| Crystal | Case | Functional | Remark | Lattice thermal conductivity at 300 K (free paths limited by boundaries to 20 nm) [W/(m K)] | Lattice thermal conductivity at 300 K (free paths limited by boundaries to 100 nm) [W/(m K)] | Lattice thermal conductivity at 300 K (free paths limited by boundaries to 1000 nm) [W/(m K)] |
|---|---|---|---|---|---|---|
| 4H-SiC | Cd incorporated on the Si sublattice (CdSi), 4H polytype, hexagonal (h) Si site, charge -2, no free-carrier scattering, 1e20 defects/cm³, averaged over directions | HSE06 (partly with r2SCAN force constants) + T-matrix and Boltzmann transport | the same calculation in r2SCAN missed its lab check on dopants that give free carriers; the defect's scattering is probably a little low; from a small supercell, whose images affect the defect strongly | 25.9 | 55.4 | 88.9 |